DFT results

At the r²SCAN level, LuPdAl<sub>2</sub> (space group Cmcm, No. 63) shows a volume of 18.1 Å³ per atom. According to PBE, NaMnSe<sub>2</sub> (space group I-42d, No. 122) has a volume of 24.5 Å³ per atom. At the r²SCAN level, MgMnO(PO<sub>4</sub>) (space group C2/c, No. 15) shows a volume of 10.8 Å³ per atom. At the r²SCAN+rVV10 level, Cs<sub>4</sub>I<sub>3</sub>Cl (space group P4/mmm, No. 123) shows a volume of 43.4 Å³ per atom. At the r²SCAN level, LaPd<sub>3</sub>Pt<sub>2</sub> (space group Cmmm, No. 65) shows a volume of 18.5 Å³ per atom. According to r²SCAN, LiCaOF (space group P4/nmm, No. 129) has a volume of 11.1 Å³ per atom. At the r²SCAN level, Cs<sub>2</sub>(BF<sub>4</sub>)Cl (space group I4/mcm, No. 140) shows a volume of 26.1 Å³ per atom. According to r²SCAN+rVV10, RbAuI<sub>2</sub> (space group Pa-3, No. 205) has a volume of 42.3 Å³ per atom.